DFT results

* tetragonal Hf2RuRh (space group P4/mmm), 4 + 4 superlattice: MS-PBEl (remark: doubtful: it includes the strain energy of another functional's geometry) formation energy -0.9 eV per atom
* Cu2GeS3 (space group Imm2): DFT-HSE06 (remark: doubtful: it includes the strain energy of another functional's geometry) formation energy -0.4 eV per atom [measured: Cu2GeS3 (Cc): formation enthalpy = -213.7 kJ/mol (298 K, EMF)]
* V2B3 (space group Cmcm): MACE-MPA-0 (machine-learned potential) formation energy -0.8 eV per atom [measured: formation enthalpy = -345.18 kJ/mol (298 K)]
* beta-MoGe2: r²SCAN+SOC formation energy -0.1 eV per atom